SevenNet-l3i5+D3(BJ) (machine-learned potential) predicts that O6SnY2Zn in C2/m (remark: without LO-TO splitting) has an ω_max(Γ) of 638 1/cm. MACE-MPA-0 (machine-learned potential) gives Nb5Pd2 in I4/mmm an elastic modulus C44 of 40.63 GPa, an isotropic Poisson ratio (VRH) of 0.373, a longitudinal wave velocity of the polycrystalline aggregate of 5.220 km/s, a speed of sound (shear waves, polycrystal) of 2.347 km/s and a Debye temperature (elastic) of 304.7 K. MACE-MPA-0 (machine-learned potential) gives CoPt5 in P4/mmm (remark: without LO-TO splitting) an ω_max(Γ) of 212 1/cm. DFT-LDA gives KCN in Pmmn an average volume per atom of 20.3 Å^3/atom. HSE06+D3(BJ) gives Mo2S8Ti in P-3m1 (external pressure of 1 GPa) a theoretical direct gap E_g,dir of 0.505 eV. rev-vdW-DF2 gives F2GeO6P2 in P-3 (with the lattice vectors of TiP2O6F2) an electron effective mass of 0.84 m_0. DFT (r2SCAN) gives AgCu5P in P4/mmm (ε_biax = +2.4% in the (100) plane) a c-axis lattice parameter of 6.361 angstrom, a density ρ of 8.044 g cm⁻³, a mean NN distance of 2.420 angstrom, a shortest Ag–neighbor distance in the first coordination shell of 2.665 angstrom, a maximum first-shell bond length around silver of 2.724 angstrom and an out-of-plane strain normal to (100) of -2.907 %. DD-r²SCANH predicts that BiGaO6W in P312 has a theoretical direct gap E_g,dir of 3.195 eV. DFT (r2SCAN) gives Co2NbV3 in P4/mmm (remark: doubtful) an incompressibility of 184 GPa. rev-vdW-DF2 gives Ge3SSe3Te2 in P3m1 a density of electronic states g(E) within roughly 0.2 eV on either side of the Fermi level of 0.517 states/eV per atom. HSEsol gives C2CrHf4N3 in I4mm (remark: not the ground state) a density of electronic states g(E) within roughly 0.2 eV on either side of the Fermi level of 0.169 states/eV per atom, a spin polarization P close to the Fermi level of -2.56 % and a highest spin moment of any atom of 2.573 μB. r²SCAN+D3(BJ) predicts that tantalum(IV) oxide in Fmm2 has a density of electronic states g(E) within roughly 0.2 eV on either side of the Fermi level of 0.534 states/eV per atom and a mean magnitude of the group velocity on the Fermi surface of 2.459 10⁵ m/s. optPBE-vdW gives GaInSe2 in P4/mmm a formation energy from the elements of -0.42 eV atom⁻¹. MACE-MPA-0 (machine-learned potential) predicts that osmium tetraphosphide in C222_1 has a formation energy from the elements of -0.39 eV atom⁻¹. DFT (PBEsol) predicts that scandium sesquiselenide in R-3 has an average volume per atom of 23.8 Å^3/atom. PET-OMAD-S (machine-learned potential) predicts that Cd2Hg3S3Se2 in Imm2 has a formation energy from the elements of -0.35 eV atom⁻¹. DFT (PBEsol) predicts that Ag2MgSiTe4 in I-42m (uniaxial strain ∥ [110]: -1%) has a harmonic average of the effective mass of holes over crystal directions of 0.203 m_0, an energy relative to the unstrained structure of 0.391 meV/atom and a tension-positive uniaxial stress of -0.406 GPa. vdW-DF3-opt1 gives Se2Te4Zr3 in P-3m1 an average volume per atom of 27.6 Å^3/atom. DFT (PBEsol) gives ScPd2 in Fd-3m (remark: doubtful: two programs disagree under PBEsol) a formation energy from the elements of -0.69 eV atom⁻¹. vdW-DF-cx gives Nb3SeTe7W in R3m a theoretical VBM–CBM gap of 0.00 eV. DFT (r2SCAN) predicts that Ag3GeTe4 in Pmn21 has a density ρ of 6.073 g cm⁻³, a mean NN distance of 2.667 angstrom, a unit-cell edge length a of 8.677 angstrom, a length of lattice vector b of 7.710 angstrom, a c-axis lattice parameter of 7.411 angstrom and an average distance from the Ge site to its 4 nearest neighbors of 2.618 angstrom. HISS predicts that CoRu7 in Fm-3m has an average volume per atom of 12.7 Å^3/atom. vdW-DF3-opt1 predicts that Ga2Ni3Zn3 in Pmmm has an average volume per atom of 12.3 Å^3/atom. DFT (PBEsol) gives MnFe3 in P63/mmc (remark: doubtful) a formation energy from the elements of -0.07 eV atom⁻¹.